Computed values

SrTiO3 (110)/Bi2In4S9 (001) stack by r2SCAN+rVV10 => work of separation 1.02 J/m², shortest distance across 2.16 Å, interface dipole -0.708 eV
F-43m CdTe(110) on Fm-3m NaF(100), fit 2 by r2SCAN+rVV10 => work of separation 0.158 J/m², shortest distance across 2.38 Å, interface dipole 1.36 eV
I4/mmm TiAl3(101) on Fm-3m HfO2(111), fit 2 by r2SCAN+rVV10 (remark: this method failed a lab check: work of separation) => work of separation 1.37 J/m²
NiCl2 (0001)/RbErO2 (0001) stack by r2SCAN+rVV10 => work of separation 0.406 J/m², shortest distance across 3.76 Å, interface dipole 3.62 eV
P4/mbm V3B2(110) on P-3m1 Nd2O2Se(01-11) by r2SCAN+rVV10 (remark: this method failed a lab check: work of separation) => work of separation 1.84 J/m²
CdSiAs2 (110)/Nd2S3 (100) stack by r2SCAN+rVV10 => work of separation 0.777 J/m², shortest distance across 2.16 Å, interface dipole -0.0529 eV
Ag (001)/SnO2 (101) interface by r2SCAN+rVV10 (remark: this method failed a lab check: a work of adhesion's change between two substrates) => work of separation 1.37 J/m², work of adhesion (at most twice the metal's surface energy) 1.37 J/m², contact angle 86.5 degrees
Ta4AlC3 (0001)/BaAl2O4 (0001) stack by r2SCAN+rVV10 (remark: this method failed a lab check: work of separation) => work of separation 2.44 J/m²
P63/mmc Na3As(0001) on P63/mmc MoSe2(0001) by r2SCAN+rVV10 => work of separation 0.397 J/m², shortest distance across 2.96 Å, interface dipole -1.55 eV
β-W (100)/Lu2Ti2O7 (100) stack by r2SCAN+rVV10 (remark: this method failed a lab check: work of separation) => work of separation 2.04 J/m²
TbHg (110)/Mg3Nb6O11 (11-20) stack by r2SCAN+rVV10 (remark: this method failed a lab check: work of separation) => work of separation 2.48 J/m²
cubic PbTiO3 (100)/tetragonal ZrO2 (001) stack by r2SCAN+rVV10 => work of separation 1.61 J/m², shortest distance across 1.93 Å, interface dipole -0.881 eV
Fm-3m Cu(100) on Ia-3 Dy2O3(110) by r2SCAN+rVV10 (remark: this method failed a lab check: work of separation) => work of separation 1.27 J/m²
Ca (110)/RuGe (110) stack by r2SCAN+rVV10 (remark: this method failed a lab check: work of separation) => work of separation 2.62 J/m²
Bi (0001)/N-terminated MoN (11−20) interface by r2SCAN+rVV10 => work of separation 0.470 J/m², spacing 2.26 Å
P4/mmm FePt(101) on P63mc BeO(0001)A by r2SCAN+rVV10 (remark: this method failed a lab check: work of separation) => work of separation 1.83 J/m²